Computed values

According to r²SCAN+rVV10, C15H10CsNO4 (P21) has a Cs 5p electron count per atom (filled states) of 6.0, a DOS-weighted average of E − E_VBM over occupied Cs 5p states of -6.53 eV, a C 2p electron count per atom (filled states) of 2.7, a DOS-weighted average of E − E_VBM over occupied C 2p states of -5.13 eV, an O 2p electron count per atom (filled states) of 4.7 and a DOS-weighted average of E − E_VBM over occupied O 2p states of -2.82 eV.
According to DFT-r2SCAN, Sc4Ni3Ir (Pmmm) has a λ at the reflectance dip of 520 nm and a reflectance at the dip of 33 %.
At the DFT-r2SCAN level, FeZr2Hf6 (No. 189) shows a Fe-site μ_spin magnitude (incl. SOC) of 1.13 μ_B.
At the r²SCAN+rVV10 level, Bi3Yb4 (No. 220) shows an Yb-5d N(EF) per eV per Yb atom of 0.11, an Yb-4f N(EF) per eV per Yb atom of 3.37, a Bi-6s N(EF) per eV per Bi atom of 0.005 and a Bi-6p N(EF) per eV per Bi atom of 0.14.
At the r²SCAN+rVV10 level, CaRbCsBr4 (No. 107) shows a theoretical bandgap energy of 4.86 eV.
According to DFT-r2SCAN, GdBaLiO3 (No. 63) has a Ba 5p electron count per atom (filled states) of 5.9, a DOS-weighted average of E − E_VBM over occupied Ba 5p states of -11.02 eV, a Gd 5d electron count per atom (filled states) of 1.3, a DOS-weighted average of E − E_VBM over occupied Gd 5d states of -1.95 eV, a Gd 4f electron count per atom (filled states) of 7.1 and a DOS-weighted average of E − E_VBM over occupied Gd 4f states of -1.96 eV.
According to DFT-r2SCAN, SnFe4Nb (No. 216) has a Nb-4d N(EF) per eV per Nb atom of 0.20, a Fe-3d N(EF) per eV per Fe atom of 0.20, a Sn-5s N(EF) per eV per Sn atom of 0.017 and a Sn-5p N(EF) per eV per Sn atom of 0.12.
At the DFT-r2SCAN level, Eu3(BO3)2 (C2/c) shows an incompressibility of 87 GPa.
According to DFT-r2SCAN, Y3Co2Ag (P4/mmm) has an elastic stiffness constant C11 of 136 GPa, an elastic stiffness constant C12 of 34.2 GPa, an elastic stiffness constant C13 of 48.5 GPa, an elastic stiffness constant C33 of 124 GPa, an elastic stiffness constant C44 of 38.9 GPa and an elastic stiffness constant C66 of 39.0 GPa.
At the DFT-r2SCAN level, CuRhMgSr (No. 160) shows an interband ε2 at 0.5 eV of 22, an interband ε2 at 0.75 eV of 17, an interband ε2 at 1 eV of 22, an interband ε2 at 1.25 eV of 15, an interband ε2 at 1.5 eV of 13 and an interband ε2 at 2 eV of 13.
At the DFT-r2SCAN level, RuTa3Ti2 (No. 194) shows an electric field gradient (EFG) Vzz at titanium nuclei of -3.33 ×10²¹ V/m², an asymmetry parameter η of the Ti EFG tensor of 0.00, a magnitude of CQ(Ti) of 19.9 MHz, a frequency of the uppermost Ti NQR line of 4.27 MHz, an electric field gradient (EFG) Vzz at tantalum nuclei of -8.42 ×10²¹ V/m² and an asymmetry parameter η of the Ta EFG tensor of 0.04.
At the DFT-r2SCAN level, RuLa2Ge3 (No. 69) shows a ρλ product along the least favorable axis of 35.8 ×10⁻¹⁶ Ω m².
At the DFT-r2SCAN level, Al8Cu4U (No. 139) shows a V/N of 15.1 A^3/atom.
According to DFT-r2SCAN, RbEuS2O8 (No. 15) has an elastic stiffness constant C44 of 31.2 GPa, an elastic stiffness constant C55 of 12.3 GPa, an elastic stiffness constant C66 of 13.3 GPa, an elastic stiffness constant C15 of 0.3 GPa, an elastic stiffness constant C25 of -3.6 GPa and an elastic stiffness constant C35 of -4.3 GPa.
At the DFT-r2SCAN level, Ag5IrCa6 (No. 65) shows a g(EF) of 0.60 per eV per atom.
According to DFT-r2SCAN, AlPdSc (No. 62) has a minimum palladium–aluminum bond distance d_min of 2.54 Å and a minimum scandium–palladium bond distance d_min of 2.71 Å.